Calculated properties

- Bi2Ge3O9 (space group P63/m), -3.6% biaxial strain in the (11-20) plane: HSE06+D3(BJ) calculated E_g 4.44 eV
- C₁₀H₁₀O₂S₂ (space group C2/c), biaxially strained by -0.75% in the (010) plane: DD-r2SCANH calculated E_g^dir 6.416 eV